Simulation summary

We ran r2SCAN+rVV10 on RuO4 adsorbed on a full inhibitor layer of methanethiol (bound by MeSH → CH3S* + ½ H2; 6.1 per nm²), less one molecule per cell, on pristine Cu(111) (cell footprint 1.48 nm²) (remark: the inhibitors move aside, over an unknown barrier) and found that its shortest distance from the molecule's O to the surface's Cu is 1.91 Å, its height of the precursor's Ru above the undisturbed layer's top heavy atom is -0.4 Å and its net Bader charge of the adsorbed molecule is -1.47 e.